Task: estimate the HSE06 result for yttrium lutetium vanadium selenide (YLuV₂Se₈) (space group I-4) (remark: doubtful: the cell and its end members may not have kept one structure).
Answer: energy of mixing from YVSe4 and LuVSe4 in the I41/a structure 0.307 meV/atom